the reaction TaH(NH3)Cp2* → Ta(NH3)Cp2* + H* on N-terminated ε-TaN(10-11) was studied in RPBE//rev-vdW-DF2 (remark: an adsorbate's ring lies on the surface, and has nearly left its metal; the barrier may be far too high, as the path may not begin at the reactant's lowest pose), where its activation energy from the adsorbed reactant equals 0.73 eV.

Within a mean-field microkinetic model on optB88-vdW//rev-vdW-DF2 (worse than guessing on published processes), thermal ALD of Ti5Si3 on Si/Ti-terminated Ti5Si3(0001) from Ti(N(CH3)2)2Cl2, then SiH4, then H2 (doses: 10 Pa for 2 s then 100 Pa for 10 s then 100 Pa for 10 s, with 5 s purges) (remark: this model missed its lab check; growth from the precursor alone may be false; the model has no sink for the precursor's carbon, so any that stays limits growth; no growth of Ti5Si3; that may be false, as this functional puts deposition too far uphill) is found to have a net growth per cycle (GPC) of Si at 200 °C of 0.073 atoms/nm² and a net growth per cycle (GPC) of Ti at 200 °C of 0.072 atoms/nm².